DFT results

* RuAgO4 [C2/c], Co substituting for Ru, 1 in 4: GGA-PBEsol density of states within about 0.4 eV of the Fermi energy 0.444 states/eV per atom
* Zr2NbAu [P4/mmm], (110) surface, 7.3 Å film: MACE-MPA-0 (machine-learned potential) surface formation energy 1.55 J m-2
* (10-10)-oriented intermetallic AuZn5 surface [P-62m, no. 189], film 16.5 angstroms in thickness: GGA-PBEsol density of states within about 0.2 eV of the Fermi energy 0.214 states/eV per atom
* indium(III) antimonide-IV [Cmcm, no. 63], Ca at the In position (Ca_In) (site 2 of 2), 16.7% Ca doping: HSE12s density of states within about 0.4 eV of the Fermi energy 0.290 states/eV per atom